{"formula": "film of tetragonal TiAl3(112) on orthorhombic InPO4(011)", "xc": "r2SCAN+rVV10", "remark": "this method failed a lab check: work of separation", "work of separation [J/m²]": 2.06}